{"formula": "monoclinic Co2 Ni3 Pt2", "sg": "C2/m", "case": "uniaxial [010] strain of +2.4%", "xc": "HSE03", "DOS near EF (about ±0.2 eV) [states/eV per atom]": 0.345, "spin polarization near the Fermi level [%]": -35.35, "max. atomic spin moment ms [μB]": 2.305, "E_strained − E_unstrained [meV atom⁻¹]": 3.337, "uniaxial stress (tension positive) [GPa]": -2.805}
{"formula": "monoclinic Co1 Ga1 Ge1 Sc2", "sg": "C2/m", "case": "with the lattice vectors of Sc₂CoSiGe", "xc": "HSE06", "DOS near EF (about ±0.2 eV) [states/eV per atom]": 0.425}
{"formula": "orthorhombic Cr1 Ti1 Zr1", "sg": "Imma", "xc": "HSEsol", "DOS near EF (about ±0.2 eV) [states/eV per atom]": 0.917}
{"formula": "monoclinic As1 Ge1 La4 Te2", "sg": "P2/m", "xc": "HSE06", "DOS near EF (about ±0.2 eV) [states/eV per atom]": 0.286}
{"formula": "rhombohedral ordered Hf₀.₅Zr₀.₅AlN₂", "sg": "R3m", "xc": "PBEsol", "DOS near EF (about ±0.2 eV) [states/eV per atom]": 0.122}
{"formula": "TaMo6", "sg": "Fmmm", "xc": "r2SCAN", "DOS near EF (about ±0.2 eV) [states/eV per atom]": 0.478}
{"formula": "trigonal B1 In3 N2 P2", "sg": "P3m1", "case": "pressurized to 6 GPa", "xc": "TM", "DOS near EF (about ±0.2 eV) [states/eV per atom]": 0.111}
{"formula": "Sc6N", "sg": "P-31m", "xc": "HSE06", "DOS near EF (about ±0.2 eV) [states/eV per atom]": 1.041}
{"formula": "rhombohedral C5 Mo1 Si4", "sg": "R3m", "case": "biaxially strained by -1% in the (0001) plane", "xc": "LDA", "DOS near EF (about ±0.2 eV) [states/eV per atom]": 0.147}
{"formula": "orthorhombic Al5 Sc3", "sg": "Cmmm", "xc": "r2SCAN", "DOS near EF (about ±0.2 eV) [states/eV per atom]": 0.526, "arithmetic mean of the Voigt and Reuss shear moduli [GPa]": 59.73, "VRH-averaged elastic modulus E [GPa]": 145.2, "Voigt-Reuss-Hill Poisson ratio ν_VRH": 0.215, "longitudinal sound speed in the polycrystalline material [km s⁻¹]": 7.356, "aggregate shear-wave velocity VS [km s⁻¹]": 4.431}
{"formula": "ZrTi2Se6", "sg": "C2/m", "case": "+2% biaxial strain in the (001) plane", "xc": "MS0", "DOS near EF (about ±0.2 eV) [states/eV per atom]": 0.070}
{"formula": "orthorhombic Ga3 Si1 Sr4", "sg": "Pmm2", "xc": "LDA", "DOS near EF (about ±0.2 eV) [states/eV per atom]": 0.714}
{"formula": "tetragonal Fe2 Ta4 Ti1 V1", "sg": "P4/mmm", "xc": "r2SCAN", "remark": "doubtful: a missing or small moment may come from starting with too little spin, or none", "DOS near EF (about ±0.2 eV) [states/eV per atom]": 0.624}
{"formula": "rhombohedral Ba1 Bi1 F6", "sg": "R-3m", "case": "pressurized to 4 GPa", "xc": "PBEsol+D3", "DOS near EF (about ±0.2 eV) [states/eV per atom]": 0.414}
{"formula": "tetragonal Co1 Ga2 Hg1 Sr1", "sg": "P4/mmm", "xc": "PBEsol+SOC", "DOS near EF (about ±0.2 eV) [states/eV per atom]": 0.622}
{"formula": "Cr₂GaC MAX phase", "sg": "P6₃/mmc", "case": "biaxially strained by -1% in the (0001) plane", "xc": "PBEsol", "DOS near EF (about ±0.2 eV) [states/eV per atom]": 0.774, "E_strained − E_unstrained [meV atom⁻¹]": 2.247, "average in-plane normal stress (+ tensile, − compressive) [GPa]": -3.553}